Relaxed structures from a DFT study of these cases:
- an O vacancy with 2 N in place of 2 O beside it near the interface of amorphous HfO2 on amorphous In2O3
- an O vacancy near the interface of amorphous HfO2 on amorphous In2O3

They can include metastable forms and reference structures, such as a clean host or a free molecule. Learned potentials proposed many of the starting structures, and made any amorphous part.

A periodic cell (Hf40In52N2O155, charge -1, net moment 1 μB), relaxed in r2SCAN:
249
Lattice="11 0 0 0 11 0 0 0 26.2338" pbc="T T T"
O 9.534 7.136 0.226
Hf 7.715 8.156 0.197
O 5.859 9.479 0.229
Hf 5.576 5.51 0.31
O 0.028 4.593 0.409
O 1.101 0.84 0.543
O 3.898 6.493 0.492
In 9.884 0.245 0.626
In 1.838 5.712 0.552
O 7.771 0.854 0.722
O 2.748 3.703 0.982
O 2.813 9.672 1.089
In 5.757 0.367 1.373
In 4.348 8.308 1.434
In 0.798 2.951 1.465
O 3.799 1.283 1.578
O 6.492 7.198 1.607
O 8.674 9.32 1.64
In 10.732 8.287 1.843
O 9.943 2.001 1.868
In 7.975 2.898 2.028
O 5.574 4.652 2.091
O 1.519 7.211 2.076
In 2.14 0.153 2.426
O 6.131 2.067 2.563
In 4.2 3.101 2.674
O 1.038 4.712 2.947
O 0.21 10.158 2.945
O 8.299 4.773 2.979
O 5.655 10.197 3.196
O 1.41 1.951 3.296
In 7.523 9.225 3.33
In 6.533 5.95 3.429
O 4.265 7.507 3.394
In 10.195 5.348 3.649
O 10.044 7.48 3.716
In 2.381 6.4 3.792
In 10.312 1.419 3.898
O 8.272 2.004 4.033
O 3.498 4.507 4.185
In 6.394 0.984 4.53
O 7.133 7.612 4.47
O 2.67 10.537 4.47
O 4.451 2.045 4.575
O 10.415 3.393 4.757
In 1.568 3.57 4.783
In 4.223 9.055 4.85
In 0.723 9.488 4.906
O 7.89 10.44 4.966
O 2.232 8.028 5.255
O 6.469 5.029 5.395
In 8.334 3.579 5.516
O 10.771 0.366 5.597
O 1.235 5.592 5.583
In 8.899 7.516 5.626
O 9.255 5.505 5.671
In 4.85 3.769 5.792
In 3.261 0.989 5.973
O 6.773 2.356 6.197
O 5.023 10.722 6.167
O 10.349 8.806 6.402
N 1.858 2.465 6.598
O 4.585 7.967 6.659
In 9.016 10.523 6.68
In 2.604 6.747 6.999
In 10.739 5.031 7.089
In 5.99 6.37 7.143
O 4.172 5.256 7.181
O 7.563 7.838 7.202
O 4.367 2.434 7.407
O 9.565 3.203 7.435
In 0.172 1.658 7.52
In 6.035 1.367 7.864
In 5.613 9.364 7.943
O 7.314 10.719 8.11
O 1.583 5.065 8.165
N 10.192 0.036 8.387
In 2.891 3.497 8.43
O 10.102 6.553 8.4
O 7.249 5.149 8.62
O 1.702 7.755 8.588
In 0.167 9.105 8.622
In 8.194 7.144 9.127
O 5.89 7.655 9.135
O 4.527 10.997 9.052
In 8.661 3.517 9.37
O 1.508 2.08 9.462
O 6.61 2.365 9.63
In 0.752 6.048 9.775
O 9.43 8.807 9.78
In 2.595 0.351 9.93
O 10.459 4.348 9.955
In 8.646 10.83 9.969
O 3.957 4.139 10.123
In 5.956 4.447 10.149
O 1.267 9.922 10.511
O 9.307 1.84 10.675
In 5.564 0.839 10.881
O 6.609 10.011 10.887
In 0.315 2.866 11.105
O 7.831 7.295 11.242
In 5.623 7.995 11.19
O 7.781 4.262 11.306
O 3.511 7.405 11.276
O 0.391 7.149 11.479
O 3.625 1.082 11.564
O 1.622 4.742 11.566
O 5.671 5.864 11.713
In 3.619 5.376 11.933
In 9.605 8.257 11.863
In 1.945 8.556 11.931
O 8.995 10.299 12.073
In 8.249 2.594 12.443
O 6.694 1.218 12.543
O 0.927 1.573 12.761
In 7.604 5.837 12.755
O 10.207 3.674 12.893
In 0.165 5.511 12.963
O 4.45 3.708 13.131
In 2.993 2.286 13.156
O 5.799 8.658 13.223
In 7.143 10.264 13.2
O 0.156 9.032 13.328
In 10.471 10.997 13.314
O 9.448 6.77 13.44
O 3.094 9.059 13.594
O 9.244 1.571 14.033
O 7.201 3.54 14.195
O 1.602 3.892 14.234
O 3.947 6.081 14.175
Hf 0.093 2.643 14.621
O 6.654 6.067 14.588
O 3.606 1.028 14.682
Hf 4.514 8.078 14.736
O 8.704 9.269 14.695
Hf 5.375 4.345 14.816
O 0.754 6.42 14.755
In 2.224 10.43 14.856
Hf 10.419 8.034 15.142
O 6.874 0.358 15.157
O 0.469 0.535 15.15
Hf 2.411 5.51 15.529
Hf 7.916 2.217 15.617
O 9.678 3.652 15.664
O 1.19 8.815 15.735
O 3.582 3.865 15.939
O 6.143 8.437 15.891
O 3.843 9.75 16.114
Hf 4.918 0.622 16.215
O 5.886 2.611 16.266
O 9.22 6.542 16.282
O 3.33 7.168 16.358
Hf 7.137 6.851 16.457
Hf 8.07 10.083 16.48
O 9.118 0.846 16.596
O 0.884 2.44 16.613
O 5.691 5.371 16.726
O 10.05 9.405 16.899
Hf 9.389 4.751 17.299
Hf 0.073 0.754 17.401
O 1.72 5.054 17.376
Hf 2.275 8.527 17.393
O 8.032 3.241 17.477
O 6.251 10.729 17.496
O 3.67 1.181 17.657
Hf 2.561 3.125 17.655
O 7.848 8.379 17.764
O 1.527 10.425 17.869
Hf 6.235 3.993 18.007
O 0.654 7.491 18.135
O 7.646 5.623 18.251
O 4.392 3.459 18.557
O 10.602 4.457 18.8
Hf 9.916 8.624 18.8
O 8.487 10.384 18.82
O 10.078 1.564 19.036
O 1.494 1.673 18.962
Hf 6.579 9.671 19.124
O 3.16 9.044 19.214
Hf 2.926 0.155 19.376
Hf 1.208 5.83 19.37
O 5.842 7.831 19.358
O 2.13 3.896 19.64
O 3.15 6.272 19.564
O 9.075 7.182 19.892
O 4.967 10.706 19.917
Hf 0.242 2.929 20.134
O 6.139 4.461 20.086
Hf 7.156 6.397 20.21
O 10.519 9.893 20.23
Hf 8.947 0.598 20.424
Hf 4.097 3.665 20.528
Hf 4.039 7.665 20.504
O 7.212 1.792 20.581
O 0.53 7.405 20.656
O 3.676 1.701 20.78
O 7.197 10.235 21.052
O 0.295 4.906 21.19
O 1.937 10.753 21.212
O 9.589 2.486 21.337
O 8.44 5.125 21.281
Hf 5.637 0.766 21.535
O 5.496 6.649 21.504
Hf 0.867 9.092 21.717
Hf 7.462 3.478 21.824
Hf 9.915 6.522 21.831
O 1.101 2.468 21.992
O 3.208 4.722 21.981
O 7.816 7.592 21.973
O 2.805 8.053 22.04
O 5.383 2.842 22.148
O 9.347 0.114 22.363
O 10.03 8.521 22.621
O 4.269 10.917 22.719
Hf 2.487 1.059 22.82
Hf 8.061 9.554 22.872
Hf 1.33 4.441 23.025
O 6.479 4.771 23.188
O 0.657 6.451 23.217
Hf 10.248 1.784 23.282
Hf 6.523 6.792 23.372
O 6.801 0.306 23.498
O 8.221 2.745 23.493
Hf 4.461 4.392 23.614
O 6.178 8.82 23.624
O 0.832 0.594 23.818
O 3.004 2.822 23.812
O 1.18 9.036 23.797
O 9.21 6.279 23.869
O 10.76 3.658 24.004
O 4.594 6.427 23.968
Hf 2.653 7.311 24.003
O 2.519 5.229 24.504
Hf 5.056 10.301 24.528
Hf 10.493 7.877 24.661
O 8.597 9.007 24.777
O 3.166 0.427 24.853
O 3.55 8.915 24.885
O 9.391 1.108 25.007
Hf 7.467 1.766 25.106
In 9.432 4.787 25.348
O 6.923 6.545 25.404
O 4.998 3.886 25.505
Hf 1.806 10.085 25.548
O 5.513 1.134 25.563
O 1.302 7.389 25.595
In 3.554 2.238 25.874
O 7.883 3.59 26.162
O 10.889 9.491 26.201

A periodic cell (Hf40In52N2O155), relaxed in r2SCAN:
249
Lattice="11 0 0 0 11 0 0 0 26.2338" pbc="T T T"
O 9.549 7.15 0.232
Hf 7.73 8.166 0.193
O 5.868 9.486 0.246
Hf 5.602 5.506 0.308
O 0.038 4.6 0.419
O 1.117 0.852 0.547
In 1.855 5.715 0.525
O 3.921 6.484 0.496
In 9.898 0.255 0.619
O 7.786 0.866 0.725
O 2.764 3.708 0.985
O 2.821 9.677 1.094
In 5.77 0.375 1.373
In 4.353 8.308 1.412
In 0.816 2.956 1.464
O 3.815 1.288 1.583
O 6.522 7.2 1.617
O 8.686 9.328 1.65
In 10.746 8.287 1.829
O 9.966 2.004 1.873
In 7.997 2.891 2.023
O 5.596 4.655 2.097
O 1.529 7.204 2.067
In 2.153 0.159 2.422
O 6.149 2.074 2.567
In 4.215 3.11 2.665
O 0.228 10.158 2.941
O 1.057 4.712 2.959
O 8.32 4.748 3.032
O 5.665 10.217 3.22
O 1.433 1.954 3.304
In 7.522 9.223 3.324
In 6.559 5.952 3.425
O 4.273 7.527 3.385
In 10.223 5.355 3.661
O 10.08 7.491 3.731
In 2.399 6.399 3.776
In 10.339 1.414 3.897
O 8.297 1.982 4.032
O 3.511 4.514 4.189
In 6.413 0.992 4.52
O 7.151 7.612 4.472
O 2.672 10.538 4.484
O 4.47 2.06 4.566
O 10.432 3.386 4.764
In 1.58 3.574 4.788
In 4.232 9.066 4.843
In 0.718 9.459 4.884
O 7.885 10.425 4.977
O 2.241 8.022 5.244
O 6.486 5.046 5.397
In 8.349 3.585 5.486
O 10.783 0.347 5.592
O 1.24 5.589 5.59
In 8.911 7.511 5.625
O 9.277 5.504 5.684
In 4.871 3.785 5.784
In 3.273 1.011 5.94
O 6.783 2.369 6.182
O 5.015 10.745 6.185
O 10.363 8.796 6.404
N 1.859 2.447 6.601
O 4.599 7.992 6.653
In 9.021 10.514 6.674
In 2.612 6.739 6.985
In 10.745 5.027 7.11
In 6.002 6.391 7.133
O 4.19 5.275 7.168
O 7.586 7.836 7.207
O 4.372 2.451 7.39
O 9.569 3.192 7.426
In 0.165 1.643 7.511
In 6.031 1.373 7.84
In 5.604 9.38 7.958
O 7.307 10.728 8.095
O 1.603 5.058 8.161
N 10.196 0.015 8.383
In 2.893 3.479 8.434
O 10.126 6.567 8.416
O 7.256 5.153 8.613
O 1.717 7.754 8.567
In 0.144 9.056 8.615
O 4.496 0.009 9.053
In 8.201 7.136 9.132
O 5.888 7.663 9.126
In 8.663 3.512 9.36
O 1.518 2.054 9.457
O 6.606 2.365 9.609
In 0.785 6.033 9.784
O 9.418 8.807 9.783
O 10.485 4.322 9.905
In 2.593 0.349 9.99
In 8.642 10.827 9.966
O 3.961 4.133 10.115
In 5.959 4.45 10.139
O 1.284 9.891 10.482
O 9.301 1.837 10.655
O 6.615 10.024 10.844
In 5.572 0.849 10.872
In 0.314 2.859 11.101
O 7.829 7.292 11.24
In 5.627 7.994 11.185
O 7.79 4.263 11.285
O 3.509 7.402 11.265
O 0.386 7.147 11.466
O 3.646 1.1 11.581
O 1.625 4.747 11.55
O 5.676 5.863 11.7
In 3.625 5.377 11.935
In 9.601 8.257 11.868
In 1.941 8.543 11.941
O 8.997 10.302 12.066
In 8.256 2.6 12.435
O 6.705 1.221 12.529
O 0.932 1.568 12.749
In 7.606 5.83 12.755
O 10.212 3.677 12.87
In 0.17 5.512 12.963
O 4.458 3.716 13.124
In 2.992 2.304 13.172
O 5.806 8.677 13.201
In 7.152 10.275 13.205
O 0.168 9.029 13.313
In 10.451 10.982 13.348
O 9.449 6.768 13.434
O 3.107 9.07 13.582
O 9.25 1.583 14.025
O 7.214 3.558 14.179
O 1.604 3.9 14.219
O 3.95 6.093 14.163
Hf 0.098 2.646 14.617
O 6.649 6.083 14.58
O 3.612 1.037 14.681
O 0.762 6.427 14.747
Hf 4.527 8.09 14.731
O 8.738 9.306 14.677
Hf 5.382 4.354 14.814
In 2.237 10.438 14.853
O 6.885 0.37 15.149
O 0.479 0.543 15.145
Hf 10.43 8.04 15.146
Hf 2.421 5.523 15.526
Hf 7.925 2.232 15.612
O 9.687 3.665 15.651
O 1.202 8.822 15.725
O 3.587 3.875 15.927
O 6.172 8.457 15.864
O 3.861 9.757 16.103
Hf 4.93 0.632 16.214
O 5.897 2.625 16.253
O 9.224 6.553 16.271
O 3.344 7.181 16.348
Hf 7.146 6.863 16.454
Hf 8.081 10.095 16.478
O 9.129 0.859 16.588
O 0.894 2.45 16.602
O 5.701 5.381 16.72
O 10.057 9.406 16.893
Hf 9.399 4.761 17.294
Hf 0.085 0.768 17.403
O 1.732 5.065 17.371
Hf 2.285 8.537 17.39
O 8.042 3.252 17.468
O 6.264 10.742 17.491
O 3.682 1.192 17.653
Hf 2.571 3.135 17.653
O 7.853 8.39 17.758
O 1.539 10.436 17.858
Hf 6.246 4.006 18.006
O 0.664 7.5 18.126
O 7.658 5.633 18.246
O 4.401 3.474 18.55
O 10.612 4.468 18.794
Hf 9.928 8.634 18.8
O 8.5 10.394 18.815
O 10.086 1.577 19.033
O 1.502 1.684 18.954
Hf 6.59 9.682 19.122
O 3.17 9.055 19.208
Hf 2.937 0.166 19.372
Hf 1.218 5.84 19.367
O 5.852 7.843 19.354
O 2.139 3.905 19.637
O 3.16 6.281 19.559
O 9.083 7.196 19.89
O 4.977 10.717 19.912
Hf 0.251 2.941 20.132
O 6.148 4.474 20.082
Hf 7.166 6.409 20.208
O 10.532 9.907 20.226
Hf 8.957 0.61 20.422
Hf 4.106 3.679 20.523
Hf 4.049 7.677 20.498
O 7.223 1.804 20.581
O 0.537 7.418 20.648
O 3.689 1.713 20.774
O 7.208 10.247 21.05
O 0.304 4.917 21.186
O 1.949 10.766 21.208
O 9.6 2.497 21.337
O 8.449 5.138 21.281
Hf 5.645 0.78 21.527
O 5.506 6.661 21.501
Hf 0.877 9.104 21.711
Hf 7.473 3.49 21.825
Hf 9.925 6.533 21.828
O 1.111 2.478 21.991
O 3.219 4.733 21.981
O 7.826 7.603 21.976
O 2.816 8.067 22.034
O 5.393 2.856 22.145
O 9.36 0.125 22.362
O 10.042 8.531 22.618
O 4.284 10.929 22.719
Hf 2.498 1.07 22.818
Hf 8.074 9.565 22.872
Hf 1.342 4.452 23.021
O 6.49 4.783 23.192
O 0.673 6.464 23.21
Hf 10.261 1.794 23.279
Hf 6.527 6.804 23.368
O 6.816 0.32 23.503
O 8.235 2.764 23.498
Hf 4.473 4.4 23.612
O 6.194 8.832 23.634
O 0.846 0.605 23.82
O 3.017 2.831 23.812
O 1.192 9.048 23.793
O 9.231 6.289 23.875
O 10.777 3.667 24.006
O 4.6 6.437 23.962
Hf 2.665 7.323 23.993
O 2.526 5.24 24.509
Hf 5.068 10.314 24.524
Hf 10.506 7.888 24.655
O 8.615 9.021 24.78
O 3.179 0.435 24.854
O 3.564 8.922 24.89
O 9.403 1.122 25.007
Hf 7.479 1.774 25.101
In 9.449 4.786 25.342
O 6.932 6.561 25.405
O 5.011 3.891 25.505
Hf 1.819 10.093 25.542
O 5.526 1.141 25.568
O 1.316 7.405 25.592
In 3.567 2.244 25.871
O 7.893 3.606 26.172
O 10.903 9.503 26.204

A periodic cell (Hf40In52N2O155, charge +1, net moment 1 μB), relaxed in r2SCAN:
249
Lattice="11 0 0 0 11 0 0 0 26.2338" pbc="T T T"
O 9.553 7.139 0.243
Hf 7.714 8.125 0.208
Hf 5.745 5.401 0.342
O 5.82 9.407 0.305
O 0.015 4.587 0.429
O 1.056 0.865 0.545
In 1.885 5.656 0.463
O 4.014 6.35 0.469
In 9.838 0.228 0.644
O 7.743 0.875 0.735
O 2.737 3.668 0.997
O 2.751 9.698 1.053
In 4.169 8.232 1.28
In 5.741 0.309 1.402
In 0.768 2.922 1.433
O 3.797 1.258 1.589
O 6.684 7.016 1.599
O 8.684 9.348 1.629
In 10.794 8.253 1.786
O 9.916 1.983 1.924
O 1.643 7.215 1.99
In 7.949 2.87 2.064
O 5.619 4.569 2.148
In 2.111 0.153 2.399
O 6.139 1.994 2.614
In 4.209 3.069 2.665
O 1.025 4.75 2.946
O 0.231 10.112 2.927
O 8.263 4.681 3.174
O 1.406 1.952 3.294
O 4.336 7.463 3.292
In 7.574 9.241 3.327
O 5.69 10.199 3.292
In 6.483 5.971 3.456
In 10.181 5.355 3.662
In 2.414 6.383 3.726
O 10.123 7.491 3.719
In 10.321 1.43 3.949
O 8.275 1.97 4.122
O 3.498 4.512 4.193
O 2.709 10.444 4.41
O 7.157 7.635 4.468
In 6.403 0.966 4.564
O 4.432 2.058 4.571
In 1.567 3.602 4.714
O 10.431 3.409 4.803
In 4.309 8.997 4.764
In 0.725 9.402 4.853
O 7.933 10.412 4.999
O 2.282 7.97 5.198
O 6.415 5.09 5.433
In 8.279 3.629 5.466
O 10.841 0.329 5.601
O 1.247 5.559 5.61
In 8.9 7.536 5.632
O 9.243 5.526 5.7
In 3.277 0.887 5.841
In 4.823 3.776 5.802
O 6.656 2.446 6.212
O 5.063 10.756 6.173
N 1.708 2.189 6.362
O 10.389 8.78 6.407
O 4.63 7.976 6.615
In 9.063 10.527 6.69
In 2.614 6.703 6.954
In 10.723 5.007 7.087
In 6 6.381 7.175
O 7.583 7.87 7.229
O 4.183 5.232 7.266
O 4.116 2.403 7.36
O 9.546 3.174 7.424
In 0.128 1.673 7.66
In 5.908 1.381 7.831
In 5.693 9.361 7.921
O 1.581 4.941 8.142
O 7.314 10.795 8.078
O 10.129 6.531 8.42
N 10.217 10.98 8.415
O 1.712 7.664 8.547
In 3.009 3.593 8.636
O 7.267 5.167 8.627
In 0.168 9.014 8.619
O 4.522 0.01 9.011
In 8.218 7.133 9.145
O 5.88 7.651 9.128
O 1.559 2.077 9.39
In 8.646 3.502 9.357
O 6.537 2.413 9.566
In 0.781 5.984 9.777
O 9.432 8.796 9.778
In 2.619 0.34 9.944
O 10.499 4.261 9.885
In 8.636 10.816 9.971
In 6.015 4.513 10.21
O 4.037 4.146 10.274
O 1.343 9.854 10.405
O 9.274 1.837 10.637
O 6.605 10.035 10.822
In 5.584 0.874 10.852
In 0.307 2.838 11.133
O 7.839 7.297 11.246
In 5.628 8.009 11.188
O 7.826 4.288 11.302
O 3.514 7.407 11.263
O 0.389 7.134 11.45
O 3.649 1.138 11.521
O 1.642 4.745 11.533
O 5.695 5.9 11.766
In 9.614 8.261 11.868
In 1.94 8.546 11.934
In 3.633 5.422 12.025
O 8.985 10.303 12.061
In 8.264 2.614 12.447
O 6.705 1.244 12.512
O 0.955 1.594 12.765
In 7.621 5.857 12.798
O 10.209 3.692 12.87
In 0.189 5.517 12.972
In 2.997 2.309 13.148
O 4.454 3.727 13.161
O 5.809 8.691 13.198
In 7.125 10.299 13.192
O 0.186 9.015 13.299
O 9.461 6.785 13.45
In 10.304 10.883 13.542
O 3.118 9.079 13.568
O 9.246 1.61 14.036
O 7.217 3.564 14.187
O 1.593 3.95 14.222
O 3.947 6.119 14.176
Hf 0.113 2.655 14.608
O 6.647 6.085 14.616
O 8.804 9.402 14.645
O 3.619 1.045 14.661
Hf 4.533 8.122 14.747
Hf 5.388 4.353 14.843
O 0.764 6.44 14.763
In 2.238 10.454 14.822
O 6.881 0.379 15.144
O 0.486 0.558 15.165
Hf 10.44 8.022 15.167
Hf 2.424 5.535 15.544
Hf 7.925 2.24 15.626
O 9.688 3.664 15.654
O 1.198 8.85 15.714
O 6.221 8.491 15.839
O 3.58 3.884 15.941
O 3.867 9.771 16.084
Hf 4.922 0.645 16.213
O 5.892 2.635 16.258
O 9.199 6.559 16.274
O 3.349 7.205 16.355
Hf 7.129 6.867 16.49
Hf 8.065 10.095 16.488
O 9.128 0.853 16.588
O 0.896 2.469 16.601
O 5.683 5.384 16.75
O 10.03 9.369 16.889
Hf 9.392 4.761 17.293
Hf 0.084 0.799 17.418
O 1.726 5.078 17.38
Hf 2.264 8.55 17.388
O 8.038 3.254 17.478
O 6.255 10.756 17.494
O 3.661 1.194 17.646
Hf 2.564 3.146 17.662
O 7.837 8.397 17.776
O 1.508 10.443 17.872
Hf 6.242 4.003 18.027
O 0.65 7.503 18.107
O 7.653 5.631 18.261
O 4.397 3.46 18.563
O 10.603 4.472 18.792
Hf 9.916 8.638 18.811
O 8.489 10.405 18.816
O 10.068 1.592 19.046
O 1.487 1.698 18.957
Hf 6.578 9.696 19.132
O 3.166 9.077 19.188
O 5.839 7.855 19.34
Hf 2.923 0.177 19.374
Hf 1.205 5.846 19.362
O 3.14 6.3 19.546
O 2.129 3.914 19.644
O 9.058 7.21 19.901
O 4.965 10.731 19.919
Hf 0.231 2.95 20.142
O 6.136 4.473 20.095
Hf 7.149 6.415 20.212
O 10.509 9.923 20.237
Hf 8.945 0.613 20.437
Hf 4.096 3.68 20.534
Hf 4.03 7.696 20.479
O 7.21 1.812 20.6
O 0.506 7.432 20.623
O 3.67 1.716 20.792
O 7.197 10.254 21.063
O 0.284 4.917 21.186
O 1.93 10.773 21.207
O 8.436 5.139 21.28
O 9.583 2.498 21.362
Hf 5.634 0.787 21.538
O 5.479 6.672 21.471
Hf 0.853 9.11 21.701
Hf 7.457 3.501 21.843
Hf 9.911 6.531 21.826
O 1.092 2.477 21.997
O 3.199 4.731 21.984
O 7.802 7.597 21.993
O 2.792 8.095 22.011
O 5.378 2.857 22.16
O 9.342 0.128 22.384
O 10.023 8.526 22.615
O 4.271 10.927 22.729
Hf 2.485 1.076 22.81
Hf 8.065 9.559 22.885
Hf 1.328 4.445 23.013
O 6.457 4.805 23.184
O 0.695 6.474 23.173
Hf 10.24 1.796 23.301
Hf 6.45 6.83 23.348
O 6.803 0.342 23.53
O 8.217 2.806 23.541
Hf 4.449 4.404 23.622
O 6.166 8.857 23.629
O 0.83 0.604 23.834
O 2.999 2.831 23.812
O 1.168 9.049 23.785
O 9.275 6.268 23.883
O 4.531 6.457 23.89
O 10.776 3.662 24.021
Hf 2.624 7.324 23.959
O 2.506 5.228 24.518
Hf 5.034 10.308 24.531
Hf 10.488 7.874 24.652
O 3.158 0.443 24.845
O 8.598 8.998 24.783
O 3.527 8.911 24.911
O 9.371 1.148 25.039
Hf 7.435 1.772 25.108
In 9.428 4.765 25.343
O 6.907 6.569 25.355
O 5.026 3.846 25.493
Hf 1.761 10.128 25.497
O 5.501 1.093 25.604
O 1.293 7.372 25.583
In 3.566 2.235 25.871
O 7.805 3.677 26.231
O 10.88 9.502 26.193

A periodic cell (Hf40In52N2O155, charge +1, net moment 1 μB), relaxed in r2SCAN:
249
Lattice="11 0 0 0 11 0 0 0 26.2338" pbc="T T T"
O 9.539 7.176 0.249
Hf 7.72 8.189 0.191
O 5.86 9.508 0.238
Hf 5.558 5.546 0.29
O 0.006 4.611 0.413
O 1.088 0.881 0.545
O 3.884 6.523 0.533
In 9.872 0.261 0.631
In 1.822 5.735 0.57
O 7.771 0.88 0.728
O 2.734 3.724 0.989
O 2.821 9.698 1.078
In 5.758 0.394 1.367
In 0.778 2.951 1.427
In 4.357 8.345 1.445
O 3.804 1.312 1.573
O 6.495 7.255 1.627
O 8.691 9.362 1.635
In 10.732 8.316 1.827
O 9.931 2.014 1.908
In 7.974 2.927 2.029
O 5.584 4.692 2.081
O 1.533 7.271 2.094
In 2.132 0.175 2.392
O 6.143 2.091 2.569
In 4.209 3.155 2.621
O 1.01 4.779 2.913
O 0.217 10.176 2.953
O 8.246 4.77 3.096
O 5.676 10.226 3.204
O 1.409 1.975 3.294
In 7.545 9.256 3.315
In 6.467 6.034 3.435
O 4.313 7.532 3.429
In 10.166 5.39 3.639
O 10.046 7.518 3.734
In 2.398 6.47 3.791
In 10.314 1.456 3.935
O 8.27 2.038 4.086
O 3.486 4.591 4.169
O 2.699 10.47 4.403
In 6.387 1.021 4.515
O 4.413 2.15 4.508
O 7.121 7.679 4.504
In 1.569 3.65 4.678
O 10.43 3.448 4.782
In 4.329 9.069 4.904
In 0.736 9.458 4.874
O 7.953 10.483 4.93
O 2.289 8.04 5.311
O 6.41 5.137 5.408
In 8.266 3.653 5.468
O 10.826 0.378 5.614
O 1.242 5.605 5.6
In 8.882 7.544 5.643
O 9.229 5.533 5.699
In 3.261 0.968 5.771
In 4.813 3.833 5.772
O 5.07 10.89 6.059
O 6.638 2.49 6.182
N 1.701 2.256 6.35
O 10.381 8.797 6.394
In 9.04 10.532 6.657
O 4.671 8.11 6.774
In 2.602 6.731 7.007
In 10.724 4.981 7.059
O 4.175 5.285 7.233
In 5.993 6.421 7.159
O 4.11 2.45 7.316
O 7.606 7.867 7.285
O 9.554 3.14 7.398
In 0.127 1.635 7.615
In 5.867 1.351 7.748
O 7.324 10.818 8.004
O 1.574 4.939 8.134
In 5.782 9.315 8.242
O 10.157 6.527 8.389
N 10.214 10.947 8.399
In 2.984 3.57 8.619
O 7.304 5.076 8.59
O 1.714 7.663 8.62
In 0.137 8.977 8.604
O 4.441 0.018 8.948
In 8.242 7.027 9.155
O 5.895 7.414 9.178
In 8.624 3.416 9.322
O 1.536 2.066 9.378
O 6.508 2.338 9.532
In 0.763 5.957 9.777
O 9.42 8.741 9.786
In 2.568 0.32 9.943
O 10.451 4.253 9.868
In 8.628 10.76 9.931
O 4.034 4.129 10.243
In 6.014 4.484 10.163
O 6.504 9.879 10.425
O 1.29 9.85 10.458
O 9.277 1.767 10.63
In 5.565 0.763 10.785
In 0.283 2.841 11.104
In 5.658 7.888 11.223
O 7.808 4.186 11.277
O 7.856 7.199 11.259
O 3.529 7.353 11.301
O 3.647 1.08 11.513
O 1.63 4.693 11.517
O 0.397 7.094 11.466
O 5.71 5.799 11.801
In 9.608 8.204 11.872
In 1.945 8.508 11.927
In 3.632 5.356 12.015
O 8.918 10.229 12.055
O 6.727 1.041 12.426
In 8.219 2.509 12.416
O 0.924 1.543 12.711
In 7.669 5.729 12.795
O 10.19 3.655 12.86
In 0.195 5.473 12.98
In 2.991 2.249 13.137
O 4.431 3.677 13.164
O 5.797 8.709 13.169
O 0.157 9.01 13.295
In 10.422 10.947 13.322
In 7.188 10.224 13.363
O 9.472 6.738 13.459
O 3.091 9.062 13.573
O 9.236 1.546 14.008
O 7.192 3.486 14.129
O 1.583 3.898 14.209
O 3.974 6.082 14.185
Hf 0.089 2.626 14.609
O 6.717 6.01 14.614
O 3.613 1.016 14.668
O 0.783 6.428 14.745
Hf 4.502 8.101 14.741
O 8.752 9.312 14.71
Hf 5.383 4.331 14.832
In 2.224 10.429 14.852
O 0.467 0.532 15.116
O 6.889 0.381 15.174
Hf 10.438 8.019 15.161
Hf 2.425 5.512 15.544
Hf 7.929 2.237 15.621
O 9.674 3.652 15.639
O 1.196 8.817 15.73
O 6.177 8.441 15.822
O 3.578 3.861 15.936
O 3.862 9.752 16.094
Hf 4.916 0.631 16.224
O 5.897 2.632 16.251
O 9.237 6.556 16.289
O 3.338 7.188 16.342
Hf 7.144 6.854 16.463
Hf 8.095 10.107 16.529
O 9.136 0.87 16.593
O 0.891 2.437 16.591
O 5.682 5.384 16.735
O 10.066 9.418 16.921
Hf 9.398 4.755 17.297
Hf 0.087 0.762 17.413
O 1.724 5.061 17.376
Hf 2.276 8.531 17.408
O 8.035 3.254 17.47
O 6.25 10.727 17.493
O 3.675 1.191 17.654
Hf 2.563 3.127 17.662
O 7.842 8.388 17.761
O 1.553 10.434 17.853
Hf 6.24 4.011 18.018
O 0.66 7.496 18.13
O 7.659 5.63 18.25
O 4.395 3.468 18.555
O 10.607 4.462 18.795
Hf 9.932 8.626 18.82
O 8.483 10.397 18.815
O 10.084 1.571 19.036
O 1.496 1.679 18.953
Hf 6.574 9.679 19.138
O 3.169 9.051 19.218
Hf 2.933 0.161 19.385
Hf 1.21 5.835 19.378
O 5.842 7.839 19.368
O 2.132 3.901 19.642
O 3.151 6.28 19.559
O 9.072 7.191 19.897
O 4.971 10.725 19.915
Hf 0.244 2.937 20.139
O 6.138 4.48 20.087
Hf 7.157 6.409 20.22
O 10.524 9.91 20.232
Hf 8.947 0.613 20.426
Hf 4.098 3.679 20.529
Hf 4.038 7.666 20.515
O 7.216 1.809 20.583
O 0.523 7.423 20.648
O 3.676 1.713 20.784
O 7.201 10.249 21.054
O 0.299 4.918 21.188
O 1.943 10.76 21.211
O 9.592 2.495 21.34
O 8.44 5.138 21.29
Hf 5.641 0.784 21.536
O 5.496 6.659 21.523
Hf 0.869 9.102 21.721
Hf 7.467 3.49 21.834
Hf 9.915 6.534 21.836
O 1.104 2.475 21.994
O 3.216 4.743 21.983
O 7.817 7.606 21.977
O 2.802 8.054 22.047
O 5.386 2.859 22.149
O 9.351 0.127 22.364
O 10.033 8.532 22.624
O 4.275 10.927 22.718
Hf 2.496 1.073 22.816
Hf 8.066 9.567 22.874
Hf 1.338 4.455 23.026
O 6.487 4.781 23.206
O 0.652 6.46 23.222
Hf 10.258 1.788 23.283
Hf 6.536 6.802 23.382
O 6.807 0.325 23.499
O 8.237 2.774 23.506
Hf 4.466 4.406 23.616
O 6.193 8.831 23.645
O 0.843 0.594 23.818
O 3.007 2.839 23.81
O 1.181 9.037 23.802
O 9.2 6.297 23.88
O 10.774 3.662 24.007
O 4.611 6.434 24.013
Hf 2.656 7.319 24.012
O 2.521 5.243 24.51
Hf 5.061 10.318 24.526
Hf 10.494 7.889 24.666
O 8.613 9.034 24.784
O 3.172 0.447 24.852
O 3.551 8.931 24.883
O 9.398 1.124 25.013
Hf 7.472 1.778 25.103
In 9.429 4.773 25.317
O 6.933 6.571 25.424
O 4.989 3.906 25.519
Hf 1.811 10.101 25.525
O 5.516 1.155 25.56
O 1.3 7.399 25.606
In 3.554 2.258 25.864
O 7.889 3.603 26.178
O 10.904 9.521 26.206
